Calculated properties

Formula	Space group	Functional	ΔHf [eV/atom]
LuScCu2O2Te2	P4mm	HSE06	-1.9